Calculated properties

Q: What does r²SCAN give for a Cu–Lu defect pair (Cuᵢ–Lu_Hf) in monoclinic HfO₂ (net charge +2 e)?
A: The Bader charge of Hf (one atom 4.5 Å from the defect's centre) is 2.66 e, the Bader charge of O (one atom 4.7 Å from the defect's centre) is -1.34 e and the Bader charge of O (one atom 5.2 Å from the defect's centre) is -1.34 e.